DFT results

## BiC2La6Sb (Fm-3m)
DFT (PBEsol) results
formation energy: -0.55 eV/atom

## Co7Cu (Imm2)
DFT (LDA) results
remark: doubtful: it includes the strain energy of another functional's geometry
formation energy: 0.09 eV/atom

## Pd7Te (Fm-3m)
optB86b-vdW results
remark: doubtful: it includes the strain energy of another functional's geometry
formation energy: -0.12 eV/atom

## Ga2RuSc3Zn3 (P-62m)
DFT (LDA) results
remark: doubtful: it includes the strain energy of another functional's geometry
formation energy: -0.43 eV/atom

## CoCuSe4Ti (Imma)
DFT (r2SCAN) results
formation energy: -0.70 eV/atom

## MoS3TeW (Cm)
DFT (LDA) results
remark: doubtful: it includes the strain energy of another functional's geometry
formation energy: -0.84 eV/atom

## KNa7O4 (P3m1)
DFT (PBEsol) results
formation energy: -1.07 eV/atom

## AuNi3Sn6 (R-3m)
MACE-MPA-0 (machine-learned potential) results
formation energy: -0.20 eV/atom